Simulation summary

surface reaction SiI3* → SiI2* + I* on the Si-terminated IrSi(011) surface (axes b < a < c) | RPBE//rev-vdW-DF2 (remark: not checked against measurements) | reaction energy relative to isolated adsorbed species, without coadsorbate interactions -0.89 eV
aqueous-phase Si–N bond scission via acidic hydrolysis with H3O⁺ at the Si(OH)2-NH site of a Si(OH)2NH(SiH2NH) ring cluster representing silicon nitride, extra explicit waters: 3, etchant: 1 M, mechanism: associative | DLPNO-CCSD(T)/CBS//B3LYP-D4 plus ωB97M-V/SMD solvation (remark: this method missed its lab check; the change with temperature is unreliable; ωB97M-V's Si-N barriers are far below those from measured etch rates) | log10 of the per-bond transition state theory rate in s⁻¹ at 80 °C in 1 M etchant 10.5 | log10 of the per-bond transition state theory rate in s⁻¹ at 160 °C in 1 M etchant 9.4
2H-MoSe2 (P63/mmc) with a substitutional N_Se density of 5.0×10²⁰ cm⁻³ (1.56% of the Se sublattice), neutral dopants periodically arranged in the layered bulk, cell fixed to the undoped r2SCAN+rVV10 one, spin-orbit interaction omitted | r²SCAN on r²SCAN+rVV10 geometries (remark: not checked against measurements; its carriers are neither clearly free nor bound; the valence band edge is ill-defined) | energy shift on doping of the lowest component of the split valence band maximum in the minority-spin channel -0.358 eV | share of the valence-band-edge spectral weight in its lowest-energy split component (minority spin) 31 % | energy shift on doping of the second-lowest component of the split valence band maximum in the minority-spin channel 0.231 eV | minority-spin spectral weight of the second-lowest level of the split valence band edge 66 %
a-In–Ga–Zn–O with cation ratio In:Ga:Zn = 3:1:1, In atom (neighbours O at 2.03, 2.15, 2.16, 2.16, 2.38 and 2.55 Å; nearest metal Zn at 3.00 Å; 2.77 Å from the defect) at interstitial H (charge +1; as a hydroxyl; nearest metals In at 2.6 Å, In at 2.6 Å, In at 2.8 Å, In at 2.9 Å and In at 3.1 Å) | LAK on r²SCAN geometries (remark: such values missed their lab check, which had only other elements; a learned potential made the glass) | ¹¹⁵In nuclear quadrupole coupling constant (C_Q) -302 MHz | ηQ 0.67
amorphous In-Ga-Zn oxide (In:Ga:Zn = 1:2:1), Ga atom (neighbours O at 1.81, 1.84 and 1.86 Å; nearest metal Zn at 2.86 Å; 3.18 Å from the defect) with the most spin in its sphere at an O vacancy holding one H (charge 0; as H on metal; the missing O was bonded to 1 In, 1 Ga and 1 Zn; nearest metals Ga at 1.8 Å, In at 2.1 Å, Zn at 2.5 Å, Ga at 2.9 Å and Zn at 3.1 Å) | r2SCAN meta-GGA (remark: a learned potential made the glass; it may ionize in a larger cell; this form is never the stable one in HSE06) | s-like net spin within the atom's PAW radius 0.055 electrons | p-projected spin density integrated over the atomic PAW sphere 0.077 electrons | d-orbital spin population in the atom's PAW sphere 0.014 electrons
the reaction (Cp)* → CHCHCHCHCH* on N/Ti-terminated TiN(100) | r²SCAN+rVV10//rev-vdW-DF2 (remark: the same calculation in rev-vdW-DF2 missed its lab check) | energy barrier for the surface reaction from the adsorbed initial state 2.42 eV
Ir(111), with a quarter layer of O in fcc hollows (2×2), P atom (in HP; bonded to H, and to O and 2 Ir of the surface) of reacted PH3 (split into HP (on Ir and O), OH (with O from the slab, with no bond to the surface) and H (on Ir)), coverage 0.98 per nm² | RPBE ΔSCF on r²SCAN+rVV10 geometries (remark: not checked against measurements; other products may be lower) | P 2p3/2 chemical shift from phosphorus bonded to 3 H in the free PH3 molecule, vacuum-referenced by adding the adsorbate-free surface's work function -0.83 eV
Si(100)-(2×1), with one NH2 and one H on each dimer, and every NH2 on the same side of the row, O atom (in C2H4O2; bonded to H and C) of reacted acetic acid (inserted into a surface Si-Si bond), coverage 0.85 per nm² | HSE06 ΔSCF on r²SCAN+rVV10 geometries (remark: other products may be lower) | binding energy Eb of the oxygen 1s level with respect to the vacuum level of the surface without adsorbates (calibrated to one measured line) 536.86 eV